{"compound": "post-perovskite MgGeO3", "space_group": "Cmcm", "method": "PET-OMAD-S (machine-learned potential)", "shear modulus (Hill average) [GPa]": 73.46, "Young's modulus (Hill average) [GPa]": 193.3, "Poisson's ratio (Hill average)": 0.316, "longitudinal speed of sound in a polycrystal [km/s]": 7.206, "transverse speed of sound in a polycrystal [km/s]": 3.741, "elastic Debye temperature [K]": 595.5, "expt.": "MgGeO3 (ilmenite structure, R-3): longitudinal speed of sound = 7.97 km/s (polycrystal), transverse speed of sound = 4.21 km/s (polycrystal)"}
{"compound": "V2Al", "space_group": "I4/mmm", "method": "DFT (PBEsol)", "elastic constant C13 [GPa]": 101.8, "elastic constant C33 [GPa]": 247.8, "elastic constant C44 [GPa]": 123.4, "Drude plasma energy (mean over directions) [eV]": 4.029, "Drude plasma energy (in the basal plane) [eV]": 4.688, "Drude plasma energy (along c) [eV]": 2.174}
{"compound": "AgCu2PSe4", "space_group": "I-42m", "method": "r2SCAN meta-GGA", "mean electron effective mass [electron masses]": 0.09}
{"compound": "AgNi3Al4", "space_group": "Cmmm", "method": "LAK", "volume [Å³ per atom]": 13.3}
{"compound": "Zr2GeSi2", "space_group": "C2/c", "method": "PET-OMat-S (machine-learned potential)", "shear modulus (Hill average) [GPa]": 48.26, "Young's modulus (Hill average) [GPa]": 126.9, "Poisson's ratio (Hill average)": 0.315, "longitudinal speed of sound in a polycrystal [km/s]": 5.517, "transverse speed of sound in a polycrystal [km/s]": 2.866, "elastic Debye temperature [K]": 367.2}
{"compound": "RbTaSBr4", "space_group": "C2", "method": "r²SCAN+D3(BJ)", "remark": "without LO-TO splitting", "highest zone-center phonon frequency [cm⁻¹]": 488}
{"compound": "Ga5Sb3Se3", "space_group": "Pmm2", "method": "PET-MAD-S 1.6 (machine-learned potential)", "remark": "without LO-TO splitting", "highest zone-center phonon frequency [cm⁻¹]": 274}
{"compound": "InGa2N2Sb", "space_group": "P1", "method": "HSE06 hybrid DFT", "theoretical band gap [eV]": 0.00}
{"compound": "Ta2W7", "space_group": "P-3m1", "method": "DFT (PBEsol)", "formation energy [eV per atom]": -0.09}
{"compound": "InGaS2", "space_group": "R3m", "system": "-1% (0001) biaxial strain", "method": "SevenNet-l3i5+D3(BJ) (machine-learned potential)", "volume [Å³ per atom]": 23.7}
{"compound": "FeTaTe3", "space_group": "P2_1/m", "method": "HSE06+D3(BJ)", "net magnetic moment [μB per atom]": 0.57}
{"compound": "NiAs-type IrSb", "system": "uniaxial strain ∥ [1-100]: +2.4%", "method": "DFT (PBEsol)", "density of states within about 0.2 eV of the Fermi level [states/eV per atom]": 0.494, "mean Fermi velocity [10⁵ m/s]": 7.218, "energy relative to the unstrained cell [meV/atom]": 4.193, "uniaxial stress, positive in tension [GPa]": 2.951}
{"compound": "ScSnO2", "space_group": "R-3m", "method": "SevenNet-0 (machine-learned potential)", "shear modulus (Hill average) [GPa]": 33.41, "Young's modulus (Hill average) [GPa]": 87.78, "elastic constant C11 [GPa]": 150.3, "elastic constant C12 [GPa]": 48.98, "elastic constant C13 [GPa]": 29.11, "elastic constant C33 [GPa]": 193.2}
{"compound": "GeSb2Se4", "space_group": "R-3m", "method": "HISS+SOC", "theoretical band gap [eV]": 0.45}
{"compound": "La2AgAl7", "space_group": "P4mm", "method": "vdW-DF-C09", "remark": "doubtful: the average over energy may be far from the value at the Fermi level itself, and can even change the other way", "density of states within about 0.2 eV of the Fermi level [states/eV per atom]": 0.381}
{"compound": "hafnon (HfSiO4)", "system": "+2% (110) biaxial strain", "method": "HSE06+BSE", "binding energy of the lowest direct exciton [eV]": 0.967, "energy of the lowest bright exciton [eV]": 6.519, "refractive index at 589 nm with excitons": 2.021}